Simulation summary

gas-phase dissociative ionization e⁻ + ZrF4(NHMe2) → ZrF4⁺ + HNMe2 + 2 e⁻ by PBE0-D3(BJ)//ωB97X-D3(BJ) (remark: not checked against measurements) => thermochemical threshold at 0 K 14.73 eV
the reaction Mo(CH2CHCH2)Cp(CO)2* → Mo(CH2CHCH)Cp(CO)2* + H* on Mo(110) precovered with 1.1 (Cp) per nm², 1.75 nm² cell by harmonic transition-state theory on rev-vdW-DF2 (remark: this method missed its lab check on clean surfaces' barriers; may be too fast, as any rise to the separated fragments isn't counted) => log10 of the reactive sticking probability at 300 °C, assuming no blocking by the layer 0.0